Computed values

crystal  case  theory  remark  ⁷¹Ga quadrupolar coupling constant C_Q [MHz]
a-InGaZnO<sub>4</sub> obtained at a quenching rate of 270 K ps⁻¹  Ga atom (bonded to 4 O; to 5 O without the defect; 2.34 Å from the defect) at an O vacancy (charge 0; the missing O was bonded to 1 In, 2 Ga and 1 Zn; nearest metals In at 1.2 Å, Ga at 1.7 Å, Ga at 2.3 Å, Zn at 2.6 Å and In at 3.6 Å)  HSE06 on r2SCAN geometries  such values missed their lab check; a learned potential made the glass  23.1
amorphous form of Ga<sub>2</sub>O<sub>3</sub>  Ga atom (bonded to 5 O; 2.92 Å from the defect) at interstitial H (charge -1; as H on metal; nearest metals Ga at 1.5 Å, Ga at 2.7 Å, Ga at 2.9 Å, Ga at 3.1 Å and Ga at 3.4 Å)  LAK on r2SCAN geometries  such values missed their lab check; a learned potential made the glass; usually not the lowest form at this charge  22.4